First-principles data

| formula | symmetry | functional | colour CIELAB (L*) | colour CIELAB (a*) | colour CIELAB (b*) | colour CIELAB (C*) |
|---|---|---|---|---|---|---|
| cubic Ca₂La₆CoRu | Fm3̄m, No. 225 | DFT-r2SCAN | 78 | -1 | -1 | 1 |